## diamond (carbon), substitutional Al atom, q = +1, S = 2/2, without phonon–carrier scattering, n_def = 1×10²⁰ cm⁻³
HSE06 (partly with r²SCAN force constants) + T-matrix and Boltzmann transport results
remark: the same calculation in r2SCAN missed its lab check on dopants that give free carriers; leaves out scattering by the defect's spin or reorientation; rough, as its spin state depends on the k-points
lattice thermal conductivity (T = 300 K, boundary mean free path Λb = 20 nm): 61.3 W/(m K)
lattice thermal conductivity (T = 300 K, boundary mean free path Λb = 100 nm): 158 W/(m K)
lattice thermal conductivity (T = 300 K, boundary mean free path Λb = 1000 nm): 316 W/(m K)

## BN (F-43m), Zr on B's site, charge +1, no free-carrier scattering, 1e20 defects/cm³
PBEsol (partly with r²SCAN force constants) + T-matrix and Boltzmann transport results
remark: the same calculation in r2SCAN missed its lab check on dopants that give free carriers; from a small supercell, whose images affect the defect strongly
lattice thermal conductivity κL at 300 K in the mass-only approximation for defect scattering: 349 W/(m K)

## zincblende aluminum phosphide, H-for-P substitution, defect charge +2, H in a relaxed off-site position, scattering by free carriers excluded, 1e20 defects per cm³
PBEsol (partly with r²SCAN force constants) + T-matrix and Boltzmann transport results
remark: the same calculation in r2SCAN missed its lab check on dopants that give free carriers; the defect's scattering is probably a little low
lattice thermal conductivity κL at 300 K including only the force-constant perturbation of the defect: 31.7 W/(m K)

## indium gallium zinc oxide (R3m), Al-for-Ga substitution, ordered model, q = 0, defect density 1e20 cm⁻³, orientational average
PBEsol (partly with r²SCAN force constants) + T-matrix and Boltzmann transport results
remark: the same calculation in r2SCAN missed its lab check; the real, disordered material conducts heat much less well
lattice thermal conductivity κL at 300 K in the mass-only approximation for defect scattering: 22.7 W/(m K)
lattice thermal conductivity κL at 300 K including only the force-constant perturbation of the defect: 23.0 W/(m K)

## monoclinic hafnium oxide (P2_1/c), In-for-Hf substitution, charge state -1, free-carrier scattering neglected, defect concentration 1 × 10²⁰ cm⁻³, directionally averaged
r²SCAN + T-matrix and Boltzmann transport results
remark: this method missed its lab check on dopants that give free carriers; the defect's scattering is probably a little low; the host's anharmonic force constants fit less well than usual
lattice thermal conductivity (T = 300 K, boundary mean free path Λb = 20 nm): 5.21 W/(m K)
lattice thermal conductivity (T = 300 K, boundary mean free path Λb = 100 nm): 8.07 W/(m K)
lattice thermal conductivity (T = 300 K, boundary mean free path Λb = 1000 nm): 11.1 W/(m K)

## β-silicon nitride, Ti-for-Si substitution, charge state 0, orientational average
HSE06 (partly with r²SCAN force constants) + T-matrix and Boltzmann transport results
remark: the same calculation in r2SCAN missed its lab check; this method makes the pure crystal's conductivity far too high
kL (300 K, defect conc. 1e17 cm⁻³): 204 W/(m K)
kL (300 K, defect conc. 1e18 cm⁻³): 201 W/(m K)
κph (T = 300 K, n_def = 1 × 10¹⁹ cm⁻³): 179 W/(m K)
kph (300 K, defect conc. 1e20 cm⁻³): 108 W/(m K)
phonon thermal conductivity at 300 K and a defect density of 1 × 10²¹ cm⁻³: 44.2 W/(m K)

## B1 magnesium oxide, Zr-for-Mg substitution, +2 charge state, 1 × 10²⁰ defects per cm³, excluding phonon scattering by free carriers
PBEsol (partly with r²SCAN force constants) + T-matrix and Boltzmann transport results
remark: the same calculation in r2SCAN missed its lab check on dopants that give free carriers; the defect's scattering is probably a little low
lattice thermal conductivity (T = 300 K, boundary mean free path Λb = 20 nm): 15.9 W/(m K)
lattice thermal conductivity (T = 300 K, boundary mean free path Λb = 100 nm): 23.9 W/(m K)
lattice thermal conductivity (T = 300 K, boundary mean free path Λb = 1000 nm): 31.5 W/(m K)

## 4H-silicon carbide, interstitial Mn, 4H polytype, +1 charge state, defect concentration 1×10²⁰ cm⁻³, free-carrier scattering neglected
HSE06 (partly with r²SCAN force constants) + T-matrix and Boltzmann transport results
remark: the same calculation in r2SCAN missed its lab check on dopants that give free carriers; the defect's scattering is probably a little low
300 K lattice thermal conductivity k⊥c: 246 W/(m K)
phonon thermal conductivity parallel to the c-axis at T = 300 K: 212 W/(m K)

## zincblende boron phosphide (F-43m), S-for-P substitution, defects of charge +1, ignoring scattering from mobile carriers
PBEsol (partly with r²SCAN force constants) + T-matrix and Boltzmann transport results
remark: the same calculation in r2SCAN missed its lab check on dopants that give free carriers
kL (300 K, defect conc. 1e17 cm⁻³): 496 W/(m K)
kL (300 K, defect conc. 1e18 cm⁻³): 495 W/(m K)
κph (T = 300 K, n_def = 1 × 10¹⁹ cm⁻³): 493 W/(m K)
kph (300 K, defect conc. 1e20 cm⁻³): 476 W/(m K)
phonon thermal conductivity at 300 K and a defect density of 1 × 10²¹ cm⁻³: 372 W/(m K)

## zincblende aluminum antimonide, C-for-Al substitution, +1 charge state, 1 × 10²⁰ defects per cm³, excluding phonon scattering by free carriers
PBEsol (partly with r²SCAN force constants) + T-matrix and Boltzmann transport results
remark: the same calculation in r2SCAN missed its lab check on dopants that give free carriers
lattice thermal conductivity κL at 300 K in the mass-only approximation for defect scattering: 39.7 W/(m K)

## 3C-gallium phosphide, As-for-Ga substitution, defects of charge +2, ignoring scattering from mobile carriers
PBEsol (partly with r²SCAN force constants) + T-matrix and Boltzmann transport results
remark: the same calculation in r2SCAN missed its lab check on dopants that give free carriers; the defect's scattering is probably a little low
kL (300 K, defect conc. 1e17 cm⁻³): 96.9 W/(m K)
kL (300 K, defect conc. 1e18 cm⁻³): 96.5 W/(m K)
κph (T = 300 K, n_def = 1 × 10¹⁹ cm⁻³): 93.2 W/(m K)
kph (300 K, defect conc. 1e20 cm⁻³): 73.7 W/(m K)
phonon thermal conductivity at 300 K and a defect density of 1 × 10²¹ cm⁻³: 38.5 W/(m K)

## α-Al2O3 (R-3c), C on Al's site, charge +1, C relaxed off the site, no free-carrier scattering, 1e20 defects/cm³, averaged over directions
HSE06 (partly with r²SCAN force constants) + T-matrix and Boltzmann transport results
remark: the same calculation in r2SCAN missed its lab check on dopants that give free carriers
lattice thermal conductivity κL at 300 K in the mass-only approximation for defect scattering: 36.5 W/(m K)

## wurtzite AlN (P63mc), S on N's site, charge +1, no free-carrier scattering, 1e20 defects/cm³
PBEsol (partly with r²SCAN force constants) + T-matrix and Boltzmann transport results
remark: the same calculation in r2SCAN missed its lab check on dopants that give free carriers; the defect's scattering is probably a little low
300 K lattice thermal conductivity k⊥c: 176 W/(m K)
phonon thermal conductivity parallel to the c-axis at T = 300 K: 166 W/(m K)

## zincblende aluminum arsenide, W-for-Al substitution, q = +1, S = 2/2, without phonon–carrier scattering, n_def = 1×10²⁰ cm⁻³
r²SCAN + T-matrix and Boltzmann transport results
remark: this method missed its lab check on dopants that give free carriers; the defect's scattering is probably a little low; leaves out scattering by the defect's spin or reorientation
lattice thermal conductivity κL at 300 K including only the force-constant perturbation of the defect: 68.8 W/(m K)

## diamond cubic Si (Fd-3m), Fe on Si's site, charge -1, 1 unpaired electron, no free-carrier scattering, 1e20 defects/cm³
r²SCAN + T-matrix and Boltzmann transport results
remark: this method missed its lab check on dopants that give free carriers; leaves out scattering by the defect's spin or reorientation; rough, as its electronic state depends on the k-points
lattice thermal conductivity (T = 300 K, boundary mean free path Λb = 20 nm): 12.6 W/(m K)
lattice thermal conductivity (T = 300 K, boundary mean free path Λb = 100 nm): 23.0 W/(m K)
lattice thermal conductivity (T = 300 K, boundary mean free path Λb = 1000 nm): 31.0 W/(m K)

## wurtzite indium nitride, H-for-N substitution, charge state +2, free-carrier scattering neglected, defect concentration 1 × 10²⁰ cm⁻³, directionally averaged
r²SCAN + T-matrix and Boltzmann transport results
remark: this method missed its lab check on dopants that give free carriers; the defect's scattering is probably a little low; rough, as an atom is too loosely held to be harmonic
lattice thermal conductivity (T = 300 K, boundary mean free path Λb = 20 nm): 9.07 W/(m K)
lattice thermal conductivity (T = 300 K, boundary mean free path Λb = 100 nm): 17.1 W/(m K)
lattice thermal conductivity (T = 300 K, boundary mean free path Λb = 1000 nm): 25.5 W/(m K)

## beta-Ga2O3 (C2/m), Y on Ga's site, octahedral Ga site, neutral, averaged over directions
PBEsol (partly with r²SCAN force constants) + T-matrix and Boltzmann transport results
remark: the same calculation in r2SCAN missed its lab check
kL (300 K, defect conc. 1e17 cm⁻³): 17.0 W/(m K)
kL (300 K, defect conc. 1e18 cm⁻³): 16.9 W/(m K)
κph (T = 300 K, n_def = 1 × 10¹⁹ cm⁻³): 16.4 W/(m K)
kph (300 K, defect conc. 1e20 cm⁻³): 13.8 W/(m K)
phonon thermal conductivity at 300 K and a defect density of 1 × 10²¹ cm⁻³: 8.24 W/(m K)

## wurtzite gallium nitride (P6_3mc), S-for-N substitution, +1 charge state, 1 × 10²⁰ defects per cm³, excluding phonon scattering by free carriers
r²SCAN + T-matrix and Boltzmann transport results
remark: this method missed its lab check on dopants that give free carriers; the defect's scattering is probably a little low
300 K lattice thermal conductivity k⊥c: 161 W/(m K)
phonon thermal conductivity parallel to the c-axis at T = 300 K: 162 W/(m K)

## zincblende gallium arsenide, Ag-for-Ga substitution, -2 charge state, 1 × 10²⁰ defects per cm³, excluding phonon scattering by free carriers
PBEsol (partly with r²SCAN force constants) + T-matrix and Boltzmann transport results
remark: the same calculation in r2SCAN missed its lab check on dopants that give free carriers; the defect's scattering is probably a little low
lattice thermal conductivity (T = 300 K, boundary mean free path Λb = 20 nm): 4.77 W/(m K)
lattice thermal conductivity (T = 300 K, boundary mean free path Λb = 100 nm): 8.89 W/(m K)
lattice thermal conductivity (T = 300 K, boundary mean free path Λb = 1000 nm): 14.8 W/(m K)

## zincblende indium phosphide, C-for-P substitution, -1 charge state, 1 × 10²⁰ defects per cm³, excluding phonon scattering by free carriers
r²SCAN + T-matrix and Boltzmann transport results
remark: this method missed its lab check on dopants that give free carriers
lattice thermal conductivity κL at 300 K in the mass-only approximation for defect scattering: 60.6 W/(m K)

## wurtzite zinc oxide, La-for-Zn substitution, +1 charge state, 1 × 10²⁰ defects per cm³, excluding phonon scattering by free carriers
PBEsol (partly with r²SCAN force constants) + T-matrix and Boltzmann transport results
remark: the same calculation in r2SCAN missed its lab check on dopants that give free carriers; the defect's scattering is probably a little low
300 K lattice thermal conductivity k⊥c: 24.5 W/(m K)
phonon thermal conductivity parallel to the c-axis at T = 300 K: 27.0 W/(m K)

## bixbyite indium oxide (Ia-3), C-for-O substitution, charge state +4, off-site C (interstitial–vacancy-like), free-carrier scattering neglected, defect concentration 1×10²⁰ cm⁻³
PBEsol (partly with r²SCAN force constants) + T-matrix and Boltzmann transport results
remark: the same calculation in r2SCAN missed its lab check on dopants that give free carriers; the defect's scattering is probably a little low; the change in the bonds probably reaches beyond the atoms calculated; rough, as an atom is too loosely held to be harmonic
lattice thermal conductivity κL at 300 K including only the force-constant perturbation of the defect: 8.28 W/(m K)

## zincblende indium arsenide, Li-for-In substitution, defects of charge -2, ignoring scattering from mobile carriers
r²SCAN + T-matrix and Boltzmann transport results
remark: this method missed its lab check on dopants that give free carriers; the defect's scattering is probably a little low; the change in the bonds probably reaches beyond the atoms calculated; the host's gap nearly or wholly closes in this functional
kL (300 K, defect conc. 1e17 cm⁻³): 24.1 W/(m K)
kL (300 K, defect conc. 1e18 cm⁻³): 23.8 W/(m K)
κph (T = 300 K, n_def = 1 × 10¹⁹ cm⁻³): 21.2 W/(m K)
kph (300 K, defect conc. 1e20 cm⁻³): 12.6 W/(m K)
phonon thermal conductivity at 300 K and a defect density of 1 × 10²¹ cm⁻³: 5.15 W/(m K)

## zincblende Ge0.5Si0.5 (F-43m), Fe-for-Ge substitution, ordered structure, charge state -1, 1 unpaired electron, free-carrier scattering neglected, defect concentration 1 × 10²⁰ cm⁻³
PBEsol (partly with r²SCAN force constants) + T-matrix and Boltzmann transport results
remark: the same calculation in r2SCAN missed its lab check on dopants that give free carriers; leaves out scattering by the defect's spin or reorientation; rough, as its electronic state depends on the k-points; the real, disordered material conducts heat much less well
lattice thermal conductivity κL at 300 K in the mass-only approximation for defect scattering: 101 W/(m K)
lattice thermal conductivity κL at 300 K including only the force-constant perturbation of the defect: 31.5 W/(m K)